Compound & Space group & Functional & Average DOS within approximately ±0.4 eV of the Fermi level [states/eV per atom] \\
\hline
Zr$_6$GaAl & P$\bar{6}$m2 & LDA & 0.909 \\